Calculated properties

cubic TlInCl2 [Fm-3m, No. 225]
functional: HSE06
theoretical direct gap E_g^dir: 2.12 eV

monoclinic CsCuSiS3 [P2_1/c, No. 14]
functional: r2SCAN+rVV10
theoretical direct gap E_g^dir: 2.60 eV

monoclinic Zn4Be2As3N9 [P2_1, No. 4]
functional: HSE06
theoretical direct gap E_g^dir: 3.92 eV
theoretical band gap with SOC: 3.85 eV
density: 5.57 g/cm³
ΔE vs. competing phases: 118 meV/atom

monoclinic Zn4O(AsO4)2 [P2_1/c, No. 14]
functional: HSE06
theoretical direct gap E_g^dir: 3.80 eV
theoretical band gap with SOC: 3.80 eV